When LaNb3O6 (lanthanum niobium oxide) (Cm, #8) is calculated with G0W0 with the Bethe-Salpeter equation (from r2SCAN), the lowest direct exciton energy (G0W0+BSE) is 2.22 eV and the calculated Eb of the optical-gap exciton is 0.14 eV.

We ran G0W0 with the Bethe-Salpeter equation (from r2SCAN) on BeSO4 (P3121, #152) and found that its lowest direct exciton energy (G0W0+BSE) is 9.58 eV and its calculated Eb of the optical-gap exciton is 1.53 eV.

When KCdCl3 (potassium cadmium chloride) (Pnma, #62) is calculated with G0W0 with the Bethe-Salpeter equation (from r2SCAN), the lowest direct exciton energy (G0W0+BSE) is 5.75 eV and the calculated Eb of the optical-gap exciton is 0.73 eV.

We ran G0W0 with the Bethe-Salpeter equation (from r2SCAN) on MgP2H4 (P-4m2, #115) and found that its lowest direct exciton energy (G0W0+BSE) is 4.35 eV and its calculated Eb of the optical-gap exciton is 1.30 eV.

When Ca3P3N7 (P2/c, #13) is calculated with G0W0 with the Bethe-Salpeter equation (from r2SCAN), the lowest direct exciton energy (G0W0+BSE) is 5.05 eV and the calculated Eb of the optical-gap exciton is 0.53 eV.

We ran G0W0 with the Bethe-Salpeter equation (from r2SCAN) on Cs2KBP2 (R-3m, #166) and found that its lowest direct exciton energy (G0W0+BSE) is 2.72 eV and its calculated Eb of the optical-gap exciton is 0.52 eV.

When LaH2Br (R-3m) is calculated with G0W0 with the Bethe-Salpeter equation (from r2SCAN), the lowest direct exciton energy (G0W0+BSE) is 3.83 eV and the calculated Eb of the optical-gap exciton is 0.43 eV.

We ran G0W0 with the Bethe-Salpeter equation (from r2SCAN) on NaB2CN (Pbcm) and found that its lowest direct exciton energy (G0W0+BSE) is 2.37 eV and its calculated Eb of the optical-gap exciton is 0.24 eV.

We ran G0W0 with the Bethe-Salpeter equation (from r2SCAN) on RbScO2 (rubidium scandium oxide) (R-3m, #166) and found that its lowest direct exciton energy (G0W0+BSE) is 5.56 eV and its calculated Eb of the optical-gap exciton is 0.62 eV.

When Cs2TlAlH6 (Fm-3m) is calculated with G0W0 with the Bethe-Salpeter equation (from r2SCAN), the lowest direct exciton energy (G0W0+BSE) is 3.22 eV and the calculated Eb of the optical-gap exciton is 0.20 eV.

We ran G0W0 with the Bethe-Salpeter equation (from r2SCAN) on Li2TiSiO5 (P4/nmm) and found that its lowest direct exciton energy (G0W0+BSE) is 5.12 eV and its calculated Eb of the optical-gap exciton is 1.65 eV.

We ran G0W0 with the Bethe-Salpeter equation (from r2SCAN) on CaLu2O4 (calcium lutetium oxide) (Fd-3m, #227) and found that its lowest direct exciton energy (G0W0+BSE) is 5.62 eV and its calculated Eb of the optical-gap exciton is 0.46 eV.

When InWO3F3 (R3, #146) is calculated with G0W0 with the Bethe-Salpeter equation (from r2SCAN), the lowest direct exciton energy (G0W0+BSE) is 4.53 eV and the calculated Eb of the optical-gap exciton is 2.30 eV.

When Rb2WO4 (rubidium tungsten oxide) (C2/m, #12) is calculated with G0W0 with the Bethe-Salpeter equation (from r2SCAN), the lowest direct exciton energy (G0W0+BSE) is 5.74 eV and the calculated Eb of the optical-gap exciton is 1.81 eV.

When BiAlO3 (bismuth aluminum oxide) (Cm, #8) is calculated with G0W0 with the Wannier-Mott model (from r2SCAN), the lowest direct exciton energy (G0W0+BSE) is 3.99 eV.

When tetragonal inverse spinel Mg2SnO4 is calculated with G0W0 with the Bethe-Salpeter equation (from r2SCAN), the lowest direct exciton energy (G0W0+BSE) is 5.46 eV and the calculated Eb of the optical-gap exciton is 0.42 eV.

We ran G0W0 with the Bethe-Salpeter equation (from r2SCAN) on ilmenite CdTiO3 and found that its lowest direct exciton energy (G0W0+BSE) is 4.47 eV and its calculated Eb of the optical-gap exciton is 0.49 eV.

When NaMg2PCl2 (P-3m1, #164) is calculated with G0W0 with the Bethe-Salpeter equation (from r2SCAN), the lowest direct exciton energy (G0W0+BSE) is 4.03 eV and the calculated Eb of the optical-gap exciton is 0.30 eV.

We ran G0W0 with the Bethe-Salpeter equation (from r2SCAN) on Ba2MgB6O12 (R-3) and found that its lowest direct exciton energy (G0W0+BSE) is 7.54 eV and its calculated Eb of the optical-gap exciton is 1.37 eV.

When KNbS2 (potassium niobium sulfide) (P63/mmc, #194) is calculated with G0W0 with the Wannier-Mott model (from r2SCAN), the lowest direct exciton energy (G0W0+BSE) is 1.70 eV.

When Cs2NiO3 (cesium nickel oxide) (Cmcm, #63) is calculated with G0W0 with the Bethe-Salpeter equation (from r2SCAN), the lowest direct exciton energy (G0W0+BSE) is 1.54 eV and the Eb (lowest singlet exciton, G0W0 QP levels) is 1.24 eV.

We ran G0W0 with the Bethe-Salpeter equation (from r2SCAN) on LiBa2B5O10 (P21/m, #11) and found that its lowest direct exciton energy (G0W0+BSE) is 6.87 eV and its calculated Eb of the optical-gap exciton is 1.33 eV.

We ran G0W0 with the Bethe-Salpeter equation (from r2SCAN) on malayaite (CaSnSiO5) and found that its lowest direct exciton energy (G0W0+BSE) is 5.87 eV and its calculated Eb of the optical-gap exciton is 0.57 eV.

When LaY4N5 (lanthanum yttrium nitride) (R-3m, #166) is calculated with G0W0 with the Wannier-Mott model (from r2SCAN), the lowest direct exciton energy (G0W0+BSE) is 1.14 eV.

When LiSrP (P63/mmc) is calculated with G0W0 with the Wannier-Mott model (from r2SCAN), the lowest direct exciton energy (G0W0+BSE) is 2.55 eV.

We ran G0W0 with the Bethe-Salpeter equation (from r2SCAN) on Ga4B6O15 (R3) and found that its lowest direct exciton energy (G0W0+BSE) is 7.34 eV and its calculated Eb of the optical-gap exciton is 0.86 eV.

When Cs2GaAlH4 (cesium gallium aluminum hydride) (Pmma, #51) is calculated with G0W0 with the Wannier-Mott model (from r2SCAN), the lowest direct exciton energy (G0W0+BSE) is 1.71 eV.

When Rb2SbBrCl4 (Cm) is calculated with G0W0 with the Bethe-Salpeter equation (from r2SCAN), the lowest direct exciton energy (G0W0+BSE) is 4.23 eV and the calculated Eb of the optical-gap exciton is 1.32 eV.

We ran G0W0 with the Wannier-Mott model (from r2SCAN) on intermetallic KCaBi (P4/nmm, #129) and found that its lowest direct exciton energy (G0W0+BSE) is 1.98 eV.

We ran G0W0 with the Bethe-Salpeter equation (from r2SCAN) on MgMoO4 (magnesium molybdenum oxide) (F-43m, #216) and found that its lowest direct exciton energy (G0W0+BSE) is 4.58 eV and its calculated Eb of the optical-gap exciton is 3.69 eV.

We ran G0W0 with the Wannier-Mott model (from r2SCAN) on Tl3BSe3 (P21/m, #11) and found that its lowest direct exciton energy (G0W0+BSE) is 2.13 eV.

We ran G0W0 with the Bethe-Salpeter equation (from r2SCAN) on cubic KMgCl3 and found that its lowest direct exciton energy (G0W0+BSE) is 7.59 eV and its calculated Eb of the optical-gap exciton is 0.80 eV.